G0W0@ωB97X-D3(BJ)//ωB97X-D3(BJ) run on gaseous CoCl(CO)3, name: tricarbonylchlorocobalt (remark: not checked against measurements; a ground state's spin is unsure) finished: binding energy of occupied level 1 (counted from the highest, with levels of like energy grouped) = 8.8 eV, binding energy of occupied level 2 (counted from the highest, with levels of like energy grouped) = 9.6 eV, binding energy of occupied level 3 (counted from the highest, with levels of like energy grouped) = 9.9 eV, binding energy of occupied level 4 (counted from the highest, with levels of like energy grouped) = 10.0 eV, binding energy of occupied level 5 (counted from the highest, with levels of like energy grouped) = 10.6 eV, binding energy of occupied level 6 (counted from the highest, with levels of like energy grouped) = 11.4 eV
G0W0@ωB97X-D3(BJ)//ωB97X-D3(BJ) run on gaseous [ZnCl2]2, name: zinc dichloride dimer finished: binding energy of occupied level 1 (counted from the highest, with levels of like energy grouped) = 11.5 eV
G0W0@ωB97X-D3(BJ)//ωB97X-D3(BJ) run on gaseous Me2SO2, name: dimethyl sulfone finished: binding energy of occupied level 1 (counted from the highest, with levels of like energy grouped) = 11.1 eV, binding energy of occupied level 2 (counted from the highest, with levels of like energy grouped) = 11.4 eV, binding energy of occupied level 3 (counted from the highest, with levels of like energy grouped) = 12.0 eV, binding energy of occupied level 4 (counted from the highest, with levels of like energy grouped) = 12.4 eV, binding energy of occupied level 5 (counted from the highest, with levels of like energy grouped) = 14.8 eV, binding energy of occupied level 6 (counted from the highest, with levels of like energy grouped) = 14.9 eV
G0W0@ωB97X-D3(BJ)//ωB97X-D3(BJ) run on gaseous SiH3(tBu), name: (tert-butyl)silane finished: binding energy of occupied level 1 (counted from the highest, with levels of like energy grouped) = 10.3 eV, binding energy of occupied level 2 (counted from the highest, with levels of like energy grouped) = 11.9 eV, binding energy of occupied level 3 (counted from the highest, with levels of like energy grouped) = 12.3 eV, binding energy of occupied level 4 (counted from the highest, with levels of like energy grouped) = 13.3 eV, binding energy of occupied level 5 (counted from the highest, with levels of like energy grouped) = 14.0 eV, binding energy of occupied level 6 (counted from the highest, with levels of like energy grouped) = 15.3 eV
G0W0@ωB97X-D3(BJ)//ωB97X-D3(BJ) run on gaseous GeF(NH2)3, name: triaminofluorogermane finished: binding energy of occupied level 1 (counted from the highest, with levels of like energy grouped) = 10.5 eV, binding energy of occupied level 2 (counted from the highest, with levels of like energy grouped) = 13.6 eV, binding energy of occupied level 3 (counted from the highest, with levels of like energy grouped) = 14.7 eV, binding energy of occupied level 4 (counted from the highest, with levels of like energy grouped) = 15.1 eV, binding energy of occupied level 5 (counted from the highest, with levels of like energy grouped) = 17.0 eV, binding energy of occupied level 6 (counted from the highest, with levels of like energy grouped) = 18.6 eV
G0W0@ωB97X-D3(BJ)//ωB97X-D3(BJ) run on gaseous Mg(NMe2)(OH), name: (dimethylamido)(hydroxo)magnesium finished: binding energy of occupied level 1 (counted from the highest, with levels of like energy grouped) = 7.8 eV
G0W0@ωB97X-D3(BJ)//ωB97X-D3(BJ) run on gaseous BH(OH2), name: aquahydridoboron (remark: a structure keeps a stray imaginary mode) finished: binding energy of occupied level 1 (counted from the highest, with levels of like energy grouped) = 7.1 eV, binding energy of occupied level 2 (counted from the highest, with levels of like energy grouped) = 13.8 eV, binding energy of occupied level 3 (counted from the highest, with levels of like energy grouped) = 15.6 eV, binding energy of occupied level 4 (counted from the highest, with levels of like energy grouped) = 20.0 eV
G0W0@ωB97X-D3(BJ)//ωB97X-D3(BJ) run on gaseous Mo(CO)2(CNMe), name: dicarbonyl(methyl isocyanide)molybdenum (remark: not checked against measurements) finished: binding energy of occupied level 1 (counted from the highest, with levels of like energy grouped) = 6.9 eV, binding energy of occupied level 2 (counted from the highest, with levels of like energy grouped) = 7.0 eV, binding energy of occupied level 3 (counted from the highest, with levels of like energy grouped) = 7.3 eV, binding energy of occupied level 4 (counted from the highest, with levels of like energy grouped) = 12.1 eV, binding energy of occupied level 5 (counted from the highest, with levels of like energy grouped) = 13.2 eV, binding energy of occupied level 6 (counted from the highest, with levels of like energy grouped) = 13.2 eV
G0W0@ωB97X-D3(BJ)//ωB97X-D3(BJ) run on gaseous SiH(OH)3, name: trihydroxysilane finished: binding energy of occupied level 1 (counted from the highest, with levels of like energy grouped) = 12.2 eV, binding energy of occupied level 2 (counted from the highest, with levels of like energy grouped) = 12.3 eV, binding energy of occupied level 3 (counted from the highest, with levels of like energy grouped) = 12.9 eV, binding energy of occupied level 4 (counted from the highest, with levels of like energy grouped) = 13.4 eV, binding energy of occupied level 5 (counted from the highest, with levels of like energy grouped) = 13.8 eV, binding energy of occupied level 6 (counted from the highest, with levels of like energy grouped) = 14.5 eV
G0W0@ωB97X-D3(BJ)//ωB97X-D3(BJ) run on gaseous CoFCl2, name: dichlorofluorocobalt (remark: not checked against measurements) finished: binding energy of occupied level 1 (counted from the highest, with levels of like energy grouped) = 12.0 eV, binding energy of occupied level 2 (counted from the highest, with levels of like energy grouped) = 12.1 eV, binding energy of occupied level 3 (counted from the highest, with levels of like energy grouped) = 12.3 eV, binding energy of occupied level 4 (counted from the highest, with levels of like energy grouped) = 12.5 eV, binding energy of occupied level 5 (counted from the highest, with levels of like energy grouped) = 12.6 eV, binding energy of occupied level 6 (counted from the highest, with levels of like energy grouped) = 12.6 eV
G0W0@ωB97X-D3(BJ)//ωB97X-D3(BJ) run on gaseous MoCpH(CO), name: carbonyl(cyclopentadienyl)hydridomolybdenum (remark: not checked against measurements) finished: binding energy of occupied level 1 (counted from the highest, with levels of like energy grouped) = 6.8 eV, binding energy of occupied level 2 (counted from the highest, with levels of like energy grouped) = 7.1 eV, binding energy of occupied level 3 (counted from the highest, with levels of like energy grouped) = 9.7 eV, binding energy of occupied level 4 (counted from the highest, with levels of like energy grouped) = 10.2 eV, binding energy of occupied level 5 (counted from the highest, with levels of like energy grouped) = 12.9 eV, binding energy of occupied level 6 (counted from the highest, with levels of like energy grouped) = 13.5 eV
G0W0@ωB97X-D3(BJ)//ωB97X-D3(BJ) run on gaseous As(NMe2), name: (dimethylamido)arsenic (remark: not checked against measurements; a ground state's spin is unsure) finished: binding energy of occupied level 1 (counted from the highest, with levels of like energy grouped) = 7.2 eV, binding energy of occupied level 2 (counted from the highest, with levels of like energy grouped) = 8.6 eV, binding energy of occupied level 3 (counted from the highest, with levels of like energy grouped) = 9.0 eV, binding energy of occupied level 4 (counted from the highest, with levels of like energy grouped) = 10.2 eV, binding energy of occupied level 5 (counted from the highest, with levels of like energy grouped) = 11.4 eV, binding energy of occupied level 6 (counted from the highest, with levels of like energy grouped) = 12.1 eV
G0W0@ωB97X-D3(BJ)//ωB97X-D3(BJ) run on gaseous Y(OH)3, name: trihydroxoyttrium (remark: not checked against measurements) finished: binding energy of occupied level 1 (counted from the highest, with levels of like energy grouped) = 10.7 eV, binding energy of occupied level 2 (counted from the highest, with levels of like energy grouped) = 11.1 eV, binding energy of occupied level 3 (counted from the highest, with levels of like energy grouped) = 15.2 eV, binding energy of occupied level 4 (counted from the highest, with levels of like energy grouped) = 15.9 eV, binding energy of occupied level 5 (counted from the highest, with levels of like energy grouped) = 28.5 eV, binding energy of occupied level 6 (counted from the highest, with levels of like energy grouped) = 29.3 eV
G0W0@ωB97X-D3(BJ)//ωB97X-D3(BJ) run on gaseous BCl2(O2CH), name: dichloro(formato)borane finished: binding energy of occupied level 1 (counted from the highest, with levels of like energy grouped) = 11.9 eV, binding energy of occupied level 2 (counted from the highest, with levels of like energy grouped) = 12.1 eV, binding energy of occupied level 3 (counted from the highest, with levels of like energy grouped) = 12.5 eV, binding energy of occupied level 4 (counted from the highest, with levels of like energy grouped) = 12.8 eV, binding energy of occupied level 5 (counted from the highest, with levels of like energy grouped) = 13.1 eV, binding energy of occupied level 6 (counted from the highest, with levels of like energy grouped) = 13.8 eV
G0W0@ωB97X-D3(BJ)//ωB97X-D3(BJ) run on gaseous GaMe2(AsH3), name: (arsine)dimethylgallium (remark: not checked against measurements) finished: binding energy of occupied level 1 (counted from the highest, with levels of like energy grouped) = 6.3 eV, binding energy of occupied level 2 (counted from the highest, with levels of like energy grouped) = 9.2 eV, binding energy of occupied level 3 (counted from the highest, with levels of like energy grouped) = 9.6 eV, binding energy of occupied level 4 (counted from the highest, with levels of like energy grouped) = 10.3 eV, binding energy of occupied level 5 (counted from the highest, with levels of like energy grouped) = 10.5 eV, binding energy of occupied level 6 (counted from the highest, with levels of like energy grouped) = 13.3 eV
G0W0@ωB97X-D3(BJ)//ωB97X-D3(BJ) run on gaseous SiMe2(iBu), name: isobutyldimethylsilicon (remark: not checked against measurements) finished: binding energy of occupied level 1 (counted from the highest, with levels of like energy grouped) = 7.4 eV, binding energy of occupied level 2 (counted from the highest, with levels of like energy grouped) = 10.3 eV, binding energy of occupied level 3 (counted from the highest, with levels of like energy grouped) = 10.9 eV, binding energy of occupied level 4 (counted from the highest, with levels of like energy grouped) = 11.8 eV, binding energy of occupied level 5 (counted from the highest, with levels of like energy grouped) = 11.8 eV, binding energy of occupied level 6 (counted from the highest, with levels of like energy grouped) = 12.4 eV
G0W0@ωB97X-D3(BJ)//ωB97X-D3(BJ) run on gaseous BH2(NHtBu), name: (tert-butylamino)borane finished: binding energy of occupied level 1 (counted from the highest, with levels of like energy grouped) = 10.1 eV, binding energy of occupied level 2 (counted from the highest, with levels of like energy grouped) = 11.6 eV, binding energy of occupied level 3 (counted from the highest, with levels of like energy grouped) = 12.0 eV, binding energy of occupied level 4 (counted from the highest, with levels of like energy grouped) = 12.5 eV, binding energy of occupied level 5 (counted from the highest, with levels of like energy grouped) = 13.1 eV, binding energy of occupied level 6 (counted from the highest, with levels of like energy grouped) = 13.4 eV
G0W0@ωB97X-D3(BJ)//ωB97X-D3(BJ) run on gaseous GeH2(NMe2)2, name: bis(dimethylamino)germane finished: binding energy of occupied level 1 (counted from the highest, with levels of like energy grouped) = 8.4 eV, binding energy of occupied level 2 (counted from the highest, with levels of like energy grouped) = 8.6 eV, binding energy of occupied level 3 (counted from the highest, with levels of like energy grouped) = 11.6 eV, binding energy of occupied level 4 (counted from the highest, with levels of like energy grouped) = 12.1 eV, binding energy of occupied level 5 (counted from the highest, with levels of like energy grouped) = 12.1 eV, binding energy of occupied level 6 (counted from the highest, with levels of like energy grouped) = 13.0 eV
G0W0@ωB97X-D3(BJ)//ωB97X-D3(BJ) run on gaseous Hf(NMe2)2(OiPr), name: bis(dimethylamido)(isopropoxo)hafnium (remark: not checked against measurements) finished: binding energy of occupied level 1 (counted from the highest, with levels of like energy grouped) = 5.7 eV, binding energy of occupied level 2 (counted from the highest, with levels of like energy grouped) = 8.1 eV, binding energy of occupied level 3 (counted from the highest, with levels of like energy grouped) = 8.4 eV, binding energy of occupied level 4 (counted from the highest, with levels of like energy grouped) = 9.9 eV, binding energy of occupied level 5 (counted from the highest, with levels of like energy grouped) = 10.3 eV, binding energy of occupied level 6 (counted from the highest, with levels of like energy grouped) = 11.2 eV
G0W0@ωB97X-D3(BJ)//ωB97X-D3(BJ) run on gaseous SiF3(OSiH3), name: trifluoro(siloxy)silane finished: binding energy of occupied level 1 (counted from the highest, with levels of like energy grouped) = 12.7 eV, binding energy of occupied level 2 (counted from the highest, with levels of like energy grouped) = 14.9 eV, binding energy of occupied level 3 (counted from the highest, with levels of like energy grouped) = 15.9 eV, binding energy of occupied level 4 (counted from the highest, with levels of like energy grouped) = 16.4 eV, binding energy of occupied level 5 (counted from the highest, with levels of like energy grouped) = 16.5 eV, binding energy of occupied level 6 (counted from the highest, with levels of like energy grouped) = 17.1 eV
G0W0@ωB97X-D3(BJ)//ωB97X-D3(BJ) run on gaseous Fe(OAc)3, name: tris(acetato)iron (remark: not checked against measurements) finished: binding energy of occupied level 1 (counted from the highest, with levels of like energy grouped) = 10.4 eV, binding energy of occupied level 2 (counted from the highest, with levels of like energy grouped) = 10.9 eV, binding energy of occupied level 3 (counted from the highest, with levels of like energy grouped) = 11.3 eV, binding energy of occupied level 4 (counted from the highest, with levels of like energy grouped) = 11.5 eV, binding energy of occupied level 5 (counted from the highest, with levels of like energy grouped) = 11.7 eV, binding energy of occupied level 6 (counted from the highest, with levels of like energy grouped) = 11.9 eV
G0W0@ωB97X-D3(BJ)//ωB97X-D3(BJ) run on gaseous Hf(OMe)4(PH3), name: tetramethoxo(phosphine)hafnium (remark: not checked against measurements) finished: binding energy of occupied level 1 (counted from the highest, with levels of like energy grouped) = 9.6 eV, binding energy of occupied level 2 (counted from the highest, with levels of like energy grouped) = 9.8 eV, binding energy of occupied level 3 (counted from the highest, with levels of like energy grouped) = 10.4 eV, binding energy of occupied level 4 (counted from the highest, with levels of like energy grouped) = 10.8 eV, binding energy of occupied level 5 (counted from the highest, with levels of like energy grouped) = 11.4 eV, binding energy of occupied level 6 (counted from the highest, with levels of like energy grouped) = 14.1 eV
G0W0@ωB97X-D3(BJ)//ωB97X-D3(BJ) run on gaseous OsO3F2, name: difluorotrioxoosmium (remark: not checked against measurements) finished: binding energy of occupied level 1 (counted from the highest, with levels of like energy grouped) = 13.6 eV, binding energy of occupied level 2 (counted from the highest, with levels of like energy grouped) = 14.0 eV, binding energy of occupied level 3 (counted from the highest, with levels of like energy grouped) = 14.0 eV, binding energy of occupied level 4 (counted from the highest, with levels of like energy grouped) = 15.6 eV, binding energy of occupied level 5 (counted from the highest, with levels of like energy grouped) = 16.0 eV, binding energy of occupied level 6 (counted from the highest, with levels of like energy grouped) = 16.4 eV
G0W0@ωB97X-D3(BJ)//ωB97X-D3(BJ) run on gaseous Sc(SiH3)Cl2, name: dichloro(silyl)scandium (remark: not checked against measurements) finished: binding energy of occupied level 1 (counted from the highest, with levels of like energy grouped) = 9.3 eV, binding energy of occupied level 2 (counted from the highest, with levels of like energy grouped) = 12.0 eV, binding energy of occupied level 3 (counted from the highest, with levels of like energy grouped) = 12.3 eV, binding energy of occupied level 4 (counted from the highest, with levels of like energy grouped) = 12.3 eV, binding energy of occupied level 5 (counted from the highest, with levels of like energy grouped) = 12.3 eV, binding energy of occupied level 6 (counted from the highest, with levels of like energy grouped) = 12.7 eV
G0W0@ωB97X-D3(BJ)//ωB97X-D3(BJ) run on gaseous P(OMe), name: methoxophosphorus (remark: not checked against measurements) finished: binding energy of occupied level 1 (counted from the highest, with levels of like energy grouped) = 8.4 eV, binding energy of occupied level 2 (counted from the highest, with levels of like energy grouped) = 9.0 eV, binding energy of occupied level 3 (counted from the highest, with levels of like energy grouped) = 12.0 eV, binding energy of occupied level 4 (counted from the highest, with levels of like energy grouped) = 12.1 eV, binding energy of occupied level 5 (counted from the highest, with levels of like energy grouped) = 12.8 eV, binding energy of occupied level 6 (counted from the highest, with levels of like energy grouped) = 14.0 eV
G0W0@ωB97X-D3(BJ)//ωB97X-D3(BJ) run on gaseous GeF3Br, name: bromotrifluorogermane finished: binding energy of occupied level 1 (counted from the highest, with levels of like energy grouped) = 12.5 eV, binding energy of occupied level 2 (counted from the highest, with levels of like energy grouped) = 14.4 eV, binding energy of occupied level 3 (counted from the highest, with levels of like energy grouped) = 15.8 eV, binding energy of occupied level 4 (counted from the highest, with levels of like energy grouped) = 16.2 eV, binding energy of occupied level 5 (counted from the highest, with levels of like energy grouped) = 17.1 eV, binding energy of occupied level 6 (counted from the highest, with levels of like energy grouped) = 17.7 eV
G0W0@ωB97X-D3(BJ)//ωB97X-D3(BJ) run on gaseous Cu(OiPr), name: isopropoxocopper (remark: not checked against measurements) finished: binding energy of occupied level 1 (counted from the highest, with levels of like energy grouped) = 8.5 eV, binding energy of occupied level 2 (counted from the highest, with levels of like energy grouped) = 8.7 eV, binding energy of occupied level 3 (counted from the highest, with levels of like energy grouped) = 10.1 eV, binding energy of occupied level 4 (counted from the highest, with levels of like energy grouped) = 10.6 eV, binding energy of occupied level 5 (counted from the highest, with levels of like energy grouped) = 10.8 eV, binding energy of occupied level 6 (counted from the highest, with levels of like energy grouped) = 10.9 eV
G0W0@ωB97X-D3(BJ)//ωB97X-D3(BJ) run on gaseous SiMe(OH)2, name: dihydroxo(methyl)silicon (remark: not checked against measurements) finished: binding energy of occupied level 1 (counted from the highest, with levels of like energy grouped) = 7.9 eV, binding energy of occupied level 2 (counted from the highest, with levels of like energy grouped) = 11.7 eV, binding energy of occupied level 3 (counted from the highest, with levels of like energy grouped) = 12.1 eV, binding energy of occupied level 4 (counted from the highest, with levels of like energy grouped) = 12.4 eV, binding energy of occupied level 5 (counted from the highest, with levels of like energy grouped) = 12.7 eV, binding energy of occupied level 6 (counted from the highest, with levels of like energy grouped) = 12.7 eV
G0W0@ωB97X-D3(BJ)//ωB97X-D3(BJ) run on gaseous InMe(tBu), name: (tert-butyl)(methyl)indium (remark: not checked against measurements) finished: binding energy of occupied level 1 (counted from the highest, with levels of like energy grouped) = 6.7 eV, binding energy of occupied level 2 (counted from the highest, with levels of like energy grouped) = 8.0 eV, binding energy of occupied level 3 (counted from the highest, with levels of like energy grouped) = 8.7 eV, binding energy of occupied level 4 (counted from the highest, with levels of like energy grouped) = 11.4 eV, binding energy of occupied level 5 (counted from the highest, with levels of like energy grouped) = 11.7 eV, binding energy of occupied level 6 (counted from the highest, with levels of like energy grouped) = 12.0 eV
G0W0@ωB97X-D3(BJ)//ωB97X-D3(BJ) run on gaseous ZrPh(OMe)3, name: trimethoxo(phenyl)zirconium (remark: not checked against measurements) finished: binding energy of occupied level 1 (counted from the highest, with levels of like energy grouped) = 8.7 eV, binding energy of occupied level 2 (counted from the highest, with levels of like energy grouped) = 9.0 eV, binding energy of occupied level 3 (counted from the highest, with levels of like energy grouped) = 10.2 eV, binding energy of occupied level 4 (counted from the highest, with levels of like energy grouped) = 10.6 eV, binding energy of occupied level 5 (counted from the highest, with levels of like energy grouped) = 11.1 eV, binding energy of occupied level 6 (counted from the highest, with levels of like energy grouped) = 11.6 eV
G0W0@ωB97X-D3(BJ)//ωB97X-D3(BJ) run on gaseous TaF5(PMe3), name: pentafluoro(trimethylphosphine)tantalum (remark: not checked against measurements) finished: binding energy of occupied level 1 (counted from the highest, with levels of like energy grouped) = 10.6 eV, binding energy of occupied level 2 (counted from the highest, with levels of like energy grouped) = 13.0 eV, binding energy of occupied level 3 (counted from the highest, with levels of like energy grouped) = 13.8 eV, binding energy of occupied level 4 (counted from the highest, with levels of like energy grouped) = 14.3 eV, binding energy of occupied level 5 (counted from the highest, with levels of like energy grouped) = 14.7 eV, binding energy of occupied level 6 (counted from the highest, with levels of like energy grouped) = 14.9 eV
G0W0@ωB97X-D3(BJ)//ωB97X-D3(BJ) run on gaseous ZrF4(SMe2), name: (dimethyl sulfide)tetrafluorozirconium (remark: not checked against measurements) finished: binding energy of occupied level 1 (counted from the highest, with levels of like energy grouped) = 10.5 eV, binding energy of occupied level 2 (counted from the highest, with levels of like energy grouped) = 12.5 eV, binding energy of occupied level 3 (counted from the highest, with levels of like energy grouped) = 13.9 eV, binding energy of occupied level 4 (counted from the highest, with levels of like energy grouped) = 14.1 eV, binding energy of occupied level 5 (counted from the highest, with levels of like energy grouped) = 14.3 eV, binding energy of occupied level 6 (counted from the highest, with levels of like energy grouped) = 14.5 eV